Computed values

compound  space group  system  theory  remark  result
Si(100)-(2×1), with one H on each dimer atom  -  gain peak (mostly the O-C stretch of CH3 bonded to O) in the infrared difference spectrum (after less before, reacting groups only, field normal to the surface, 20 cm-1 line width) of the step Si-H* + Si(nPr)(OMe)3 → Si-Si(nPr)(OMe)2* + MeOH, 1.2 nm² cell  r²SCAN+rVV10  not checked against measurements; this method's intensities are noisy on Si and Ge, and weak ones by twofold or more; the product may have lower forms  infrared intensity gained (per cell, as that of one line of the same height) 40 km/mol
interstitial H in a non-crystalline In-Ga-Zn mixed oxide (In:Ga:Zn = 1:3:6 by moles of metal)  -  structure 6, 154 atoms per cell  HSE  a learned potential made the glass; not checked against measurements; the RPA puts such levels lower in energy  transition level below conduction band (+1/-1, between each charge's most stable site, counting only the hydride at -1) -0.61 eV; transition level below conduction band (+1/-1, between each charge's most stable site) -0.28 eV
alpha-quartz silicon dioxide  P3_221, #154  zirconium dopant on a silicon site, charge -1, spin 1/2, about C2 symmetry, nucleus: Zr with 4 O at 2.00 to 2.02 Å, part of the defect and with the most spin  DD-PBE0 on HSE06 geometries  not checked against measurements; a lower, rearranged state exists  quadrupole coupling eQVzz/h of ⁹¹Zr -64.0 MHz
gas-phase reaction chd → cyclo[CH2CHCHCHCHCH] + H  -  chd: 1,3-cyclohexadiene  a collision-limit estimate on r²SCAN-D4//PBE0-D3(BJ) with Lindemann falloff  not checked against measurements  log10 of an upper bound on the rate constant in s⁻¹ (300 °C, in 100 Pa of N2) -9.3
the gas-phase reaction Al(mmp)3 → Al(mmp)2 + mmp  -  mmp: 1-methoxy-2-methyl-2-propoxo  a collision-limit estimate on ωB97M-V//PBE0-D3(BJ)  not checked against measurements  log10 of an upper bound on the high-pressure rate constant in s⁻¹ (200 °C) -38.2; log10 of an upper bound on the high-pressure rate constant in s⁻¹ (300 °C) -27.7; log10 of an upper bound on the high-pressure rate constant in s⁻¹ (400 °C) -20.4
the gas-phase dissociative electron attachment e⁻ + NiF(OH) → NiF⁻ + OH  -  -  r²SCAN-D4//ωB97X-D3(BJ)  not checked against measurements; a ground state's spin is unsure  thermochemical threshold energy at 0 K 2.72 eV
gas-phase electron-impact dissociative ionization IrCl4 + e⁻ → Cl⁺ + IrCl3 + 2e⁻  -  -  CCSD(T)//ωB97X-D3(BJ)  not checked against measurements  thermochemical threshold energy at 0 K 15.06 eV
bare Ru(0001) surface  -  reaction Ru(EtCp)(NC4H4) → C11H12NRu* + H* (by C-H scission; Ru(EtCp)(NC4H4) = (ethylcyclopentadienyl)(pyrrolyl)ruthenium) at a full inhibitor layer of acetylacetone (enol) (bound by Hacac → C5H7O2* + ½ H2; 2.5 per nm²), 1.57 nm² surface unit cell, gas-phase pressure of 10 Pa  transition-state theory on optB88-vdW//r²SCAN+rVV10  not checked against measurements; a spectator ligand has slipped on or left its metal; an unconfirmed saddle; other bonds change too; the inhibitors move aside, over an unknown barrier; the top may be a constrained point on the way into the layer; with estimated vibrations  Arrhenius activation energy of the reaction from the adsorbed state (250 °C) 1.93 eV; log10 of the rate constant of the reaction from the adsorbed state in s⁻¹ (250 °C) -6.0; log10 of the reverse rate constant in s⁻¹ (250 °C) 8.5; log10 of the reaction probability per collision (250 °C) -14.2
zinc-blende SiGe  F-43m  vacancy of Ge next to a vacancy of Si, an ordered alloy, charge +1, spin 1/2, about Cs symmetry, nucleus: Ge with 4 Si at 2.38 to 2.44 Å, 5.97 Å from the atom with the most spin, mean of 2 alike  PBEsol on HSE06 geometries  -  net spin on the atom (in its Voronoi cell) 0.021 electrons
wurtzite CoO(0001) with 5.7 bridging OH per nm² (a model of cobalt's native oxide)  -  HfCl4 adsorbed on a full inhibitor layer of aniline (bound by aniline + OH* → C6H6N* + H2O; 3.6 per nm²), less one molecule per cell,, 1.40 nm² cell  transition-state theory on HSE06-D3(BJ)//r²SCAN+rVV10  not checked against measurements; with estimated vibrations  Arrhenius activation energy of molecular desorption (250 °C) 2.88 eV; log10 of the rate constant of molecular desorption in s⁻¹ (150 °C) -16.4; log10 of the rate constant of molecular desorption in s⁻¹ (250 °C) -9.9; log10 of the rate constant of molecular desorption in s⁻¹ (350 °C) -5.4
NH2/NH-terminated amorphous Si3N4 (4.3 NH2/nm², 4.3 NH/nm²)  -  TiCl4 adsorbed on a full inhibitor layer of acetic acid (bound by AcOH + NH2* → C2H3O2* + NH3; 4.3 per nm²), 1.16 nm² surface unit cell, gas-phase pressure of 10 Pa  transition-state theory on r²SCAN+rVV10  not checked against measurements; one patch of a glass that a learned potential made; the slab has a lower form; with estimated vibrations  log10 of the equilibrium fractional coverage by the intact molecule, ignoring reactions (250 °C) -2.7
polar orthorhombic (Pca21) ZrO2 with Ti on 6.25% of the cation sites  -  (001) film at +3% biaxial strain, one quasi-random Zr30Ti2O64 cell, uniform polarization reversal with oxygen crossing the cation planes, through Pbcm  r²SCAN+rVV10  -  mean travel of the anions relative to the cations 0.830 Å; effective charge of an anion over its travel -2.09 e
amorphous In-Ga-Zn-O (In:Ga:Zn = 2:1:1)  -  O atom (bonded to 1 In, 1 Ga and 2 Zn; 2.70 Å from the defect) at interstitial H (charge -1; as a hydroxyl; nearest metals Zn at 2.1 Å, Zn at 2.3 Å, Ga at 2.3 Å, In at 2.7 Å and In at 3.0 Å)  HSE06 on r²SCAN geometries  such values missed their lab check; a learned potential made the glass; it may ionize in a larger cell; metals trap two of the electrons, and in HSE06 such forms are almost never as stable as charge +1; the sign means little, as η is near 1  quadrupole coupling C_Q of ¹⁷O 2.89 MHz
AlMe3 adsorbed on TiN(111), with a full layer of NH in the places of the next N  -  coverage 1.08 × 10¹⁴ cm⁻², molecular state  rev-vdW-DF2  not checked against measurements; an idealized termination; counts from the monomer, though the vapour can be largely dimers  adsorption energy (negative if bound) -0.80 eV
a-InGaZnO4  -  In atom (bonded to 5 O; 3.42 Å from the defect) at interstitial H (charge -1; as H on metal; nearest metals Zn at 1.7 Å, In at 2.1 Å, Zn at 2.9 Å, Ga at 3.0 Å and In at 3.2 Å)  LAK on r²SCAN geometries  such values missed their lab check, which had only other elements; a learned potential made the glass; usually not the lowest form at this charge; includes a lasting rearrangement of the glass  quadrupole coupling C_Q of ¹¹⁵In 206 MHz
one excess Zn atom in hydrogenated a-SiN at 20 at.% H  -  ground-state site in each structural model, averaged over models  DD-PBE0 on r²SCAN geometries  not checked against measurements; the glass is a bond-switching model; the guest binds to a flaw of the glass in some cells  transition level above valence band (+2/0) 2.69 eV
TaN (tantalum mononitride)  P-6m2, #187  WC structure, sheared on the (0001) plane in the [2-1-10] direction, all other stresses zero  r²SCAN  -  lowest phonon frequency (over a small supercell's wavevectors without the translations, negative if imaginary, at 14% shear strain) 3.81 THz
bare W(110) surface  -  HfCl4 adsorbed on a full inhibitor layer of butyl(dimethylamino)dimethylsilane (bound by SiMe2(nBu)(NMe2) → SiC8H20N* + ½ H2; 2.0 per nm²), less one molecule per cell,, surface cell area 1.48 nm²  r²SCAN+rVV10  it binds more strongly between the inhibitors  shortest distance from the molecule's Hf to an inhibitor's H 3.26 Å; height of the precursor's Hf above the undisturbed layer's top heavy atom 0.8 Å; net Bader charge of the adsorbed molecule -0.05 e
SiH2OC(CH3)(CHC(CH3)(O)) adsorbed on the Cu (111) facet  -  -  rev-vdW-DF2  -  net Bader charge on the adsorbate -0.18 e; work function change on adsorption (one adsorbate per 0.9 nm²) -0.89 eV; highest harmonic wavenumber of the adsorbate 3074 cm-1
Lu2ReC2 (lutetium rhenium carbide)  Pnma, #62  geometry optimized at the r²SCAN level, axis convention b < a < c  LAK  -  ballistic conductance per area (across the (111) plane) 0.322 ×10¹⁵ S/m²
BN (boron nitride)  F-43m, #216  stretched along [110], otherwise unconstrained  r²SCAN  past the first instability in r2SCAN  distance between the B-N neighbours that the load stretches most (at 15% tensile strain) 1.724 Å; distance between the B-N neighbours that the load stretches most (at 17.5% tensile strain) 1.754 Å; distance between the B-N neighbours that the load stretches most (at 20% tensile strain) 1.785 Å; distance between the B-N neighbours that the load stretches most (at 22.5% tensile strain) 1.819 Å; distance between the B-N neighbours that the load stretches most (at 25% tensile strain) 1.852 Å; distance between the B-N neighbours that the load stretches most (at 27.5% tensile strain) 1.888 Å
cubic Y2O3  Ia-3  Be on Y's site, on the 8a site with 6 O neighbours at a mean 2.28 Å  r²SCAN with HSE06 band edges + a polaron self-interaction correction  the host's gap may be too narrow; the carriers probably lie mostly on the host's atoms; this method missed its lab check  transition level above valence band (0/-1) 1.53 eV; transition level below conduction band (0/-1) 4.12 eV
amorphous HfO2 capacitor with TiN(001) electrodes and 5.2 excess O atoms per nm²  -  model's 24 Hf atoms bonded to seven O in the amorphous HfO2 in a stack  PBEsol on r²SCAN geometries  atoms' shifts narrowly missed their lab check; one small model of the interface; the stack has a lower, rebuilt form; the shift's zero is unsure by a few tenths of an eV; the frozen core made Hf's shifts 21% too large in test molecules  mean initial-state Hf 4f binding-energy shift (relative to the mean line 3 to 5.5 Å from the metal in the amorphous HfO2) -0.18 eV; lowest initial-state Hf 4f binding-energy shift (relative to the mean line 3 to 5.5 Å from the metal in the amorphous HfO2) -0.82 eV; highest initial-state Hf 4f binding-energy shift (relative to the mean line 3 to 5.5 Å from the metal in the amorphous HfO2) 0.11 eV
C on O's site in a stack of orthorhombic Hf0.5Zr0.5O2 between W(001) electrodes with 6.0 more O per nm²  -  interface 1, electrode-side interfacial plane, coordination 1 W + 2 Zr, 7.5×10^13 cm^-2  r²SCAN  one site in one model; the defect moves or rebonds away from this site; only its sign was checked against measurements  shift of the electron barrier (positive if the effective work function rises) -0.21 eV